| crystal | space group | case | method | remark | result |
|---|---|---|---|---|---|
| monoclinic HfO2 | P21/c | Sc on Hf's site next to interstitial H, net spin 1 μB at charge +1 and 0 μB at charge 0 | DD-r2SCAN | - | mass-weighted displacement ΔQ between the charge states (+1/0) 3.48 amu^½ Å; largest displacement of an atom between the charge states (+1/0) 0.17 Å |
| β-silicon nitride | P6_3/m | antimony-on-nitrogen substitution (Sb_N), N site with Si coordination number 3 and average bond distance 1.74 Å, supercell moment 0 μB for charge -2, 1 μB for charge -3 | r2SCAN | it has rearranged away from the named sites; one charge is never the lowest (negative U) | mass-weighted displacement ΔQ between the charge states (-2/-3) 4.18 amu^½ Å; largest displacement of an atom between the charge states (-2/-3) 0.33 Å |
| wurtzite GaN | P63mc | Ca on Ga's site next to interstitial H, net spin 1 μB at charge +1 and 0 μB at charge 0 | DD-r2SCAN | - | mass-weighted displacement ΔQ between the charge states (+1/0) 1.95 amu^½ Å; largest displacement of an atom between the charge states (+1/0) 0.15 Å |
| Si (silicon) | - | substitutional manganese impurity (Mn_Si), total magnetic moment 4 μB for q = -1 and 5 μB for q = -2 | HISS | - | mass-weighted displacement ΔQ between the charge states (-1/-2) 1.32 amu^½ Å; largest displacement of an atom between the charge states (-1/-2) 0.07 Å |
| 4H-silicon carbide | P6_3mc | palladium-on-silicon substitution (Pd_Si), h configuration on the Si sublattice, M(q = -1) = 3 μ_B, M(q = -2) = 2 μ_B | r2SCAN | - | mass-weighted displacement ΔQ between the charge states (-1/-2) 0.60 amu^½ Å; largest displacement of an atom between the charge states (-1/-2) 0.07 Å |